DFT results

| Crystal | Symmetry | System | Functional | Remark | Result |
|---|---|---|---|---|---|
| Bi2 Pb4 S7 | R-3m, No. 166 | neutral vacancy on the S sublattice | r2SCAN+rVV10 | - | total magnetic moment difference (cell with one vacancy minus perfect cell) 0.00 μ_B |
| Au1 O2 Tl1 (02-21) surface | R-3m, No. 166 | - | r2SCAN meta-GGA | - | E_vac − EF 5.69 eV |
| Cu2 S2 Se2 Si1 Zn1 | C2, No. 5 | Mo substitutional on Cu | the study of a defect (r2SCAN, along one configuration coordinate) | - | FWHM of the defect emission band at 300 K 0.30 eV; total Huang-Rhys (HR) factor of the defect centre 10.4 |
| Ga1 N1 O2 Zn2 | Cmc21, No. 36 | Ag at an interstitial site | a hydrogen-like model (on r2SCAN's band mass) | a hydrogen-like estimate | donor depth below Ec 0.03 eV; depth of the defect's deepest level from the nearer band edge 0.03 eV |
| S4 Y3 | P63/m, No. 176 | - | r2SCAN meta-GGA | - | A({0001})/A_total from the Wulff construction 0.0 % |
| As4 Ta5 (110) surface | I4/m, No. 87 | - | r2SCAN meta-GGA | - | ΔE_ads of undissociated H2 at the r²SCAN level -0.33 eV |
| Sc2SiSe | Cmcm | - | r2SCAN meta-GGA | - | net spin moment 0.00 μ_B/atom |
| Ge2 Lu1 Ni2 (105) surface | I4/mmm, No. 139 | without spin polarization | r2SCAN meta-GGA | - | surface energy 1.33 J m-2 |
| C1 Co1 Tb1 | P42/mmc, No. 131 | neutral vacancy on the C sublattice, C-rich limit | r2SCAN meta-GGA | - | formation energy E_f 1.82 eV |
| MnB | Cmcm | - | r2SCAN meta-GGA | - | bulk modulus B 252 GPa |
| In4 O9 Sc2 | P-3c1, No. 165 | - | the study of doping limits (r2SCAN, against HSE06's band edges) | - | n-type dopability limit below the conduction-band minimum (CBM) -0.52 eV; Fermi-level limit for hole doping, measured upward from the top of the valence band 0.85 eV; min(n-type doping limit below CBM, p-type doping limit above VBM) -0.52 eV |
| AgCuAl2S4 | I-42m | - | r2SCAN+rVV10 | - | density 3.77 g/cm3; energy above the convex hull of competing phases 38 meV per atom; cohesion energy 4.28 eV per atom |
| ordered Ba0.8Ca0.2TiO3 | P4/mmm, No. 123 | - | r2SCAN meta-GGA | - | ΔHf -3.39 eV per atom |
| YPSe4 | P-1 | - | optB86b-vdW | - | exfoliation energy 19.5 meV/Å^2 |
| ordered Mg0.5Cd0.5Te0.75Se0.25 | C2, No. 5 | - | r2SCAN+rVV10 | - | cell volume per atom 32.1 Å^3/atom |
| 1T-stannic sulfide | - | - | the RPA on parting layers (on PBEsol's orbitals, with rev-vdW-DF2's spacing and relaxation) | - | RPA interlayer binding energy 16.1 meV/Å^2 |
| Au1 Sb5 Tb6 | C2/m, No. 12 | - | r2SCAN meta-GGA | - | bulk modulus B 66 GPa |
| Al2 Si1 Te1 | I-42d, No. 122 | I at an interstitial site | the study of a defect (r2SCAN, against HSE06's band edges) | - | defect formation energy E_f (EF at midgap, most favorable chemical potentials) 3.82 eV; interstitial E_f at EF = Eg/2 (elemental chemical potential) 2.61 eV |
| Ga1 P1 Sr1 (210) surface | Pnma, No. 62 | - | r2SCAN meta-GGA | - | E_vac − EF 3.29 eV |
| Cu2 Se1 Si1 Te2 | Cmc21, No. 36 | Co at an interstitial site | the study of a defect (r2SCAN, against HSE06's band edges) | - | defect formation energy E_f (EF at midgap, most favorable chemical potentials) 1.95 eV; interstitial E_f at EF = Eg/2 (elemental chemical potential) 1.29 eV |
| BiMg2O2(AsO4) | Cmcm | - | G₀W₀@r2SCAN | - | computed electronic energy gap Eg in the G0W0 approximation 5.83 eV |
| Ag1 Ga1 Mg1 Te3 | C2221, No. 20 | - | r2SCAN+rVV10 | - | cell volume per atom 31.2 Å^3/atom |
| La1 O4 Sr3 | C2/m, No. 12 | - | r2SCAN meta-GGA | - | G-modulus 60 GPa; Young's modulus (Y) 150 GPa |
| Co8Cu | I4/mmm | - | r2SCAN meta-GGA | - | elongation of the Wulff polyhedron 1.03; particle flatness (Wulff model) 1; proportion of the equilibrium particle surface occupied by the dominant facet type 47 %; Wulff-shape surface energy Σγ_hkl A_hkl/ΣA_hkl 2.36 J m-2; 5 nm particle formation energy 0.256 eV per atom; ECS sphericity 0.95 |